{"formula": "ScRh2NiB", "sg": "P4/mmm, no. 123", "xc": "OFR2", "remark": "doubtful: the average over energy may be far from the value at the Fermi level itself, and can even change the other way", "near-Fermi-level density of states (DOS, window half-width ≈ 0.4 eV) [states/eV per atom]": 0.182}
{"formula": "AlB2", "sg": "P6/mmm, no. 191", "xc": "HSE06", "near-Fermi-level density of states (DOS, window half-width ≈ 0.4 eV) [states/eV per atom]": 0.108}
{"formula": "AlB2-type CaSi2", "sg": "P6/mmm, no. 191", "xc": "HSE06", "near-Fermi-level density of states (DOS, window half-width ≈ 0.4 eV) [states/eV per atom]": 0.395}
{"formula": "CaCoSi", "sg": "P4/nmm, no. 129", "xc": "HSEsol", "near-Fermi-level density of states (DOS, window half-width ≈ 0.4 eV) [states/eV per atom]": 0.370}
{"formula": "ordered Ti0.5Zr0.5TaGe", "sg": "I4mm, no. 107", "xc": "vdW-DF2", "near-Fermi-level density of states (DOS, window half-width ≈ 0.4 eV) [states/eV per atom]": 0.579}
{"formula": "Ti6TeS", "sg": "C2/m", "case": "2 + 2 superlattice", "xc": "r2SCAN+SOC", "near-Fermi-level density of states (DOS, window half-width ≈ 0.4 eV) [states/eV per atom]": 0.820}
{"formula": "Sc2BiSb", "sg": "P3m1, no. 156", "case": "4 + 4 superlattice", "xc": "r2SCAN", "remark": "doubtful: differences from other cells or methods may come from unequal k-meshes, smearings or other settings", "near-Fermi-level density of states (DOS, window half-width ≈ 0.4 eV) [states/eV per atom]": 0.218}
{"formula": "TiS2", "sg": "P63/mmc", "xc": "r2SCAN+D3(BJ)", "near-Fermi-level density of states (DOS, window half-width ≈ 0.4 eV) [states/eV per atom]": 0.384}
{"formula": "Ba4Hg3Ga", "sg": "Pmm2, no. 25", "xc": "r2SCAN+D3(BJ)-ATM", "near-Fermi-level density of states (DOS, window half-width ≈ 0.4 eV) [states/eV per atom]": 0.822}
{"formula": "GePoS", "sg": "P21/m, no. 11", "xc": "HSE06", "near-Fermi-level density of states (DOS, window half-width ≈ 0.4 eV) [states/eV per atom]": 0.394}
{"formula": "Ni2Sn2Al", "sg": "P-3m1, no. 164", "xc": "r2SCAN+rVV10", "near-Fermi-level density of states (DOS, window half-width ≈ 0.4 eV) [states/eV per atom]": 0.433}
{"formula": "full-Heusler Co2MnGa", "xc": "r2SCAN", "near-Fermi-level density of states (DOS, window half-width ≈ 0.4 eV) [states/eV per atom]": 0.740, "spin polarisation of the electronic states near the Fermi level [%]": 17.43, "largest local spin magnetic moment μ_spin [μB]": 2.971, "measured": "ordered moment = 3 μB (L21, for Mn)"}